Calculated properties

| Formula | Case | Functional | Remark | Core-level N 1s binding-energy shift (relative to N bonded to 2 C and Ga in gaseous Ga(NMe2)3) [eV] | Initial-state part of the N 1s shift (relative to N bonded to 2 C and Ga in gaseous Ga(NMe2)3) [eV] | Final-state (screening) part of the N 1s shift (relative to N bonded to 2 C and Ga in gaseous Ga(NMe2)3) [eV] |
|---|---|---|---|---|---|---|
| SiO2(101) (α-cristobalite, single SiOH: 4.9 nm⁻²) | N atom (in C6H19GaN3; bonded to 2 C and Ga) of reacted Ga(NMe2)3 (turned into C6H19GaN3 (with H from the slab, on O)), coverage 0.61 per nm² | r2SCAN ΔSCF on r2SCAN+rVV10 geometries | not checked against measurements; other products may be lower | 0.00 | 0.47 | -0.47 |